Simulation summary

cubic RuGa intermetallic (No. 221), [001](110) slip
functional: RPBE on r²SCAN geometries
remark: not checked against measurements
γ<sub>us</sub> (normal relaxation only): 682 mJ/m²

tetragonal Ru<sub>2</sub>Al<sub>3</sub> intermetallic (No. 139)
functional: r2SCAN meta-GGA
unit-cell edge length a: 3.077 Å
lattice constant c: 14.286 Å

diamond cubic Si, lanthanum interstitial migration, path: the lowest for long-range travel, charge +3
functional: r2SCAN meta-GGA
remark: a change of spin could lower the barrier; this method missed its lab check
energy barrier to migration with the cell volume changed hydrostatically by -1.5%: 0.860 eV
energy barrier to migration with the cell volume changed hydrostatically by +1.5%: 0.857 eV
E<sub>m</sub> at -2% biaxial (001) in-plane strain, most favourable orientation: 0.795 eV
E<sub>m</sub> at +2% biaxial (001) in-plane strain, most favourable orientation: 0.744 eV
diffusion barrier for the most favourable orientation under uniaxial [110] loading, strain -1%: 0.808 eV
diffusion barrier for the most favourable orientation under uniaxial [110] loading, strain +1%: 0.763 eV

InGaZnO<sub>4</sub> in the amorphous state, O atom (bonded to 2 In and 2 Ga; 3.39 Å from the defect) at interstitial H (charge +1; as a hydroxyl; nearest metals Zn at 2.5 Å, Ga at 2.5 Å, In at 2.6 Å, Zn at 2.6 Å and In at 2.9 Å)
functional: LAK on r²SCAN geometries
remark: such values missed their lab check; a learned potential made the glass; includes a lasting rearrangement of the glass
¹⁷O NMR quadrupolar coupling parameter C_Q: 1.48 MHz